Q: What does r2SCAN with HSE06 band edges give for N substituting for O in Sn7TiO16 in Immm (Wyckoff 8l, x/a = 0, y/b = 0.19, z/c = 0.12) (remark: further charges may be stable)?
A: The unpaired electrons (charge 0) is 1 and the unpaired electrons (charge -1) is 0.00.

Task: estimate the r2SCAN with HSE06 band edges result for Ge substituting for As in Al2Ga2As2O9 in Pbam.
Answer: unpaired electrons (charge +1) 0.00, unpaired electrons (charge 0) 1 and unpaired electrons (charge -1) 0.00

Task: estimate the r2SCAN with HSE06 band edges result for Sr substituting for Ag in AgBaP3O9 in P2_12_12_1 (remark: further charges may be stable).
Answer: unpaired electrons (charge +1) 0.00 and unpaired electrons (charge 0) 1

Q: What does r2SCAN with HSE06 band edges give for Cr substituting for Zn in stannite-type ZnCu2GeSe4?
A: The unpaired electrons (charge +1) is 3 and the unpaired electrons (charge 0) is 4.

Task: estimate the r2SCAN with HSE06 band edges result for a native Si interstitial in chalcopyrite BeSiN2 in I-42d.
Answer: unpaired electrons (charge +4) 0.00, unpaired electrons (charge +2) 0.00, unpaired electrons (charge +1) 1 and unpaired electrons (charge 0) 0.00

Q: What does r2SCAN with HSE06 band edges give for a native Na interstitial in Na8CsB21O36 in I-4 (remark: further charges may be stable)?
A: The unpaired electrons (charge +1) is 0.00 and the unpaired electrons (charge 0) is 1.

Q: What does r2SCAN with HSE06 band edges give for Li substituting for Mg in Mg3CaGeN4 in Cm (site 2a: 0.79 0 0.15) (remark: further charges may be stable)?
A: The unpaired electrons (charge 0) is 1 and the unpaired electrons (charge -1) is 0.00.

Q: What does r2SCAN+rVV10 with HSE06 band edges give for Sb on Sn's site in 1T-SnSe2 in P-3m1?
A: The unpaired electrons (charge +1) is 0.00, the unpaired electrons (charge 0) is 1 and the unpaired electrons (charge -1) is 0.00.

Task: estimate the r2SCAN with HSE06 band edges result for In substituting for Cd in ZnCdMg2S4 in I-42m (remark: further charges may be stable).
Answer: unpaired electrons (charge +1) 0.00 and unpaired electrons (charge 0) 1

Q: What does r2SCAN+rVV10 with HSE06 band edges give for C substituting for As in Mg2K2AsP in P4mm?
A: The unpaired electrons (charge +1) is 2, the unpaired electrons (charge 0) is 1 and the unpaired electrons (charge -1) is 0.00.

Task: estimate the r2SCAN with HSE06 band edges result for the Ca vacancy in Pd3CaBa2O6 in Fmmm (remark: further charges may be stable).
Answer: unpaired electrons (charge -1) 1 and unpaired electrons (charge -2) 0.00

Q: What does r2SCAN with HSE06 band edges give for the O vacancy in V3Ba5O12F in P6_3/m (12i position, fractional coordinates 0.09, 0.35, 0.58) (remark: further charges may be stable)?
A: The unpaired electrons (charge +2) is 0.00, the unpaired electrons (charge +1) is 1 and the unpaired electrons (charge 0) is 0.00.

Task: estimate the r2SCAN+rVV10 with HSE06 band edges result for P substituting for S in 1T-PtS2.
Answer: unpaired electrons (charge 0) 1 and unpaired electrons (charge -1) 0.00

Q: What does r2SCAN+rVV10 with HSE06 band edges give for Eu substituting for Na in InTm2Na3Se6 in C2/m (Wyckoff site 4g, x = 0, y = 0.33, z = 0) (remark: further charges may be stable)?
A: The unpaired electrons (charge +2) is 6, the unpaired electrons (charge +1) is 7 and the unpaired electrons (charge 0) is 8.

Task: estimate the r2SCAN+rVV10 with HSE06 band edges result for interstitial Te in Zn2TeSe in R3m.
Answer: unpaired electrons (charge +1) 1 and unpaired electrons (charge 0) 0.00

Q: What does r2SCAN with HSE06 band edges give for F substituting for O in BiYO3 in Pnma (on the 8d position, fractional coordinates 0.18, 0.57, 0.66)?
A: The unpaired electrons (charge +1) is 0.00, the unpaired electrons (charge 0) is 1 and the unpaired electrons (charge -1) is 0.00.

Task: estimate the r2SCAN with HSE06 band edges result for the O vacancy in TiZnLa2O6 in P2_1/c (4e (0.34, 0.22, 0.04)).
Answer: unpaired electrons (charge +2) 0.00, unpaired electrons (charge +1) 1, unpaired electrons (charge 0) 0.00 and unpaired electrons (charge -1) 1

Task: estimate the r2SCAN with HSE06 band edges result for Cl on O's site in Ruddlesden-Popper Ba2SnO4 in I4/mmm (site 4e at 0 0 0.16) (remark: further charges may be stable).
Answer: unpaired electrons (charge +1) 0.00 and unpaired electrons (charge 0) 1

Task: estimate the r2SCAN with HSE06 band edges result for the B vacancy in CaSiB2O6 in R-3.
Answer: unpaired electrons (charge +3) 2, unpaired electrons (charge +2) 1, unpaired electrons (charge +1) 0.00, unpaired electrons (charge -1) 2, unpaired electrons (charge -2) 1 and unpaired electrons (charge -3) 0.00

Q: What does r2SCAN with HSE06 band edges give for K substituting for Ba in MgSr2BaSi2O8 in P-3m1 (remark: further charges may be stable)?
A: The unpaired electrons (charge 0) is 1 and the unpaired electrons (charge -1) is 0.00.

Task: estimate the r2SCAN+rVV10 with HSE06 band edges result for Zr substituting for Bi in α-Bi2O5Se in Aem2 (on the 8d position, fractional coordinates 0.11, 0.09, 0.47) (remark: further charges may be stable).
Answer: unpaired electrons (charge +1) 0.00 and unpaired electrons (charge 0) 1

Task: estimate the r2SCAN+rVV10 with HSE06 band edges result for the W interstitial in rhombohedral Sb2Te3 (remark: further charges may be stable).
Answer: unpaired electrons (charge +2) 2

Task: estimate the r2SCAN with HSE06 band edges result for Zr substituting for La in Cu2La2O2TeS in P4mm (site multiplicity 1, Wyckoff letter b, coordinates 0.5, 0.5, 0.27).
Answer: unpaired electrons (charge +1) 0.00 and unpaired electrons (charge 0) 1

Task: estimate the r2SCAN with HSE06 band edges result for Mn substituting for Mg in Ga4MgO7 in C2/c.
Answer: unpaired electrons (charge +2) 3, unpaired electrons (charge +1) 4 and unpaired electrons (charge 0) 5

Q: What does r2SCAN with HSE06 band edges give for Si substituting for Sb in AgK2Sb3O9 in Pn-3 (remark: further charges may be stable)?
A: The unpaired electrons (charge 0) is 1 and the unpaired electrons (charge -1) is 0.00.

Q: What does r2SCAN+rVV10 with HSE06 band edges give for the Si interstitial in 2H-MoS2?
A: The unpaired electrons (charge +2) is 0.00, the unpaired electrons (charge +1) is 1, the unpaired electrons (charge 0) is 0.00 and the unpaired electrons (charge -2) is 0.00.

Task: estimate the r2SCAN with HSE06 band edges result for As substituting for S in SrS3 in P-42_1m (Wyckoff site 2c, atomic coordinates 0, 0.5, 0.19) (remark: further charges may be stable).
Answer: unpaired electrons (charge 0) 1 and unpaired electrons (charge -1) 0.00

Task: estimate the r2SCAN with HSE06 band edges result for Mg substituting for Ca in CaSeO4 in I4_1/a (remark: further charges may be stable).
Answer: unpaired electrons (charge +2) 0.00, unpaired electrons (charge +1) 1 and unpaired electrons (charge 0) 0.00

Task: estimate the r2SCAN+rVV10 with HSE06 band edges result for the Sb vacancy in cubic K2CsSb.
Answer: unpaired electrons (charge +2) 1 and unpaired electrons (charge +1) 0.00

Q: What does r2SCAN with HSE06 band edges give for Cr on Mn's site in AgMnO4 in P21/c?
A: The unpaired electrons (charge 0) is 1 and the unpaired electrons (charge -1) is 0.00.

Q: What does r2SCAN with HSE06 band edges give for Li substituting for Be in Be2ZnS3 in Fdd2 (site 8a: 0 0 0.5) (remark: further charges may be stable)?
A: The unpaired electrons (charge 0) is 1 and the unpaired electrons (charge -1) is 0.00.

Task: estimate the r2SCAN+rVV10 with HSE06 band edges result for Zr substituting for Y in ScYRb2Te4 in P2/m.
Answer: unpaired electrons (charge +1) 0.00, unpaired electrons (charge 0) 1 and unpaired electrons (charge -1) 2